{"compound": "LaMnNP", "space_group": "P4/nmm", "system": "NSP calculation", "method": "LDA", "remark": "doubtful: it includes the strain energy of another functional's geometry", "energy relative to the FM-initialized state [meV per Mn atom]": -47.96}
{"compound": "Ti2Au2AlGa", "space_group": "P-4m2", "method": "HSEsol+SOC", "volume [A^3/atom]": 18}
{"compound": "MgCd3Zn6S10", "space_group": "Pm", "method": "PBEsol", "heat of formation [eV/atom]": -0.8}
{"compound": "Ni2Cu4SnBi7", "space_group": "Pm", "method": "PBEsol", "volume [A^3/atom]": 22}
{"compound": "LaCsSeTe", "space_group": "R3m", "method": "HSE06", "crystal density [g cm⁻³]": 4.990, "mean distance to the closest neighbouring atom [angstrom]": 3.269, "cell parameter a [angstrom]": 4.610, "unit-cell parameter c [angstrom]": 25.95, "average of the 6 shortest interatomic distances from the Cs site [angstrom]": 3.755}
{"compound": "HfPdGa", "space_group": "P-62m", "method": "MACE-MPA-0 (machine-learned potential)", "remark": "doubtful: it relaxed to a cell whose proportions differ from the given one's by over 8%", "single-crystal elastic constant C44 [GPa]": 74.80, "VRH Poisson's ratio": 0.343, "longitudinal wave speed c_L in a polycrystal [km s⁻¹]": 4.346, "v_t (polycrystal) [km s⁻¹]": 2.127, "Debye temperature from elastic constants [K]": 275.5}
{"compound": "Pt5Ga3", "space_group": "Pbam", "system": "under uniaxial strain of -3% in the [001] direction, other dimensions fixed", "method": "PBEsol", "density of electronic states g(E) within roughly 0.4 eV on either side of the Fermi level [states/eV per atom]": 0.282, "ΔE vs. the undeformed cell [meV atom⁻¹]": 13.03, "uniaxial stress σ (positive in tension) [GPa]": -9.759}
{"compound": "Sr2CoO3H", "space_group": "Immm", "method": "SevenNet-l3i5 (machine-learned potential)", "incompressibility [GPa]": 93}
{"compound": "Pd2AlGe", "space_group": "P21/c", "system": "using the Pd2AlSn cell parameters", "method": "r2SCAN", "mean distance to the closest neighbouring atom [angstrom]": 2.558, "average of the 8 shortest interatomic distances from the Ge site [angstrom]": 2.728}
{"compound": "Ga6O", "space_group": "R-3m", "method": "PBEsol", "remark": "without LO-TO splitting", "highest optical phonon frequency at Γ [cm^-1]": 572}
{"compound": "Li3TaNb2Co3Al3", "space_group": "Cc", "method": "r2SCAN", "relative energy vs. the Imm2 ordering with 100% heteroatomic pairs [meV atom⁻¹]": 168.8}
{"compound": "SrLi2Y3S6", "space_group": "C2/m", "method": "vdW-DF-cx", "volume [A^3/atom]": 21}